## AgAlTeS (space group Cc)
r²SCAN+rVV10 and r²SCAN results
polaron-renormalised hole mass: 0.56 m_e

## Ba3Rh2WO9 (space group P6_3/mmc, hexagonal)
r²SCAN results
polaron-renormalised hole mass: 7.1 m_e

## SrGaSbO (space group P6_3mc, hexagonal)
r²SCAN results
polaron-renormalised hole mass: 0.52 m_e

## Cd2SeS (space group P-4m2, tetragonal)
r²SCAN+rVV10 and r²SCAN results
polaron-renormalised hole mass: 0.88 m_e